{"formula": "Ir₆MoTa₅", "sg": "#8", "case": "closely spaced impurity pair", "xc": "PBEsol", "remark": "doubtful: the reference from which the result counts may be unsound", "pair binding energy (negative = bound) [eV]": 0.095}
{"formula": "Rh₂Ta(001)", "sg": "#141", "case": "12.0 Å thick film", "xc": "r2SCAN", "electron work function [eV]": 4.80}